Simulation summary

orthorhombic ZnO<sub>2</sub> [Pnnm, no. 58], (1 0 1) surface plane by r2SCAN → surface energy per unit area 0.74 J/m²